| Crystal | Symmetry | Method | Result |
|---|---|---|---|
| Li2CdGeO4 | Pmn21 | r²SCAN | density ρ 4.70 g/cm³; formation energy ΔEcp relative to the most competing phases -23 meV/atom; energy of cohesion 4.37 eV per atom |
| BaCd2In2 | I4/mmm | r²SCAN | width of the hyperbolic energy window 0.00 eV; C* 4; CIE 1976 lightness (L*) 79; CIELAB a* 4; CIE 1976 colour parameter b* -2; smallest principal plasma frequency ħω_p 4.60 eV |
| CuAlSi₂As₄ | #7 | r²SCAN | hole effective mass in the heaviest direction 0.84 m_0; vertical energy spacing from the valence band edge to the next band below 0.30 eV; smallest splitting between the lowest and next conduction bands near the conduction band minimum 0.39 eV; closest approach in energy of the top valence band to the next lower band around the VBM 0.22 eV; heavier-carrier mean m* 0.32 m_0 |
| LiTaO₂ | #160 | GGA-PBEsol | E_f -2.44 eV per atom |
| Ni₂MnO₄ | #65 | r²SCAN | density ρ 5.60 g/cm³; formation energy ΔEcp relative to the most competing phases 37 meV/atom; energy of cohesion 4.96 eV per atom |
| V₃IrB₄ | #119 | r²SCAN | density ρ 8.79 g/cm³; formation energy ΔEcp relative to the most competing phases 33 meV/atom; energy of cohesion 6.50 eV per atom; DOS(EF) 0.49 per eV per atom |
| RbGaSe2 | C2 | r²SCAN | E_f -1.08 eV per atom |
| Cs2NaBP2 | Immm | r²SCAN | density ρ 3.01 g/cm³; formation energy ΔEcp relative to the most competing phases 69 meV/atom; energy of cohesion 3.05 eV per atom |